Calculated properties

| compound | space group | functional | result |
|---|---|---|---|
| Mo | Im-3m | GGA-PBEsol | mean density of states in a window of roughly ±0.2 eV centred on EF 0.618 states/eV per atom; ⟨vF⟩ 8.010 10⁵ m/s |
| ZrWO₅ | I4mm | HSE06@PBE | calculated minimum direct band gap 3.164 eV |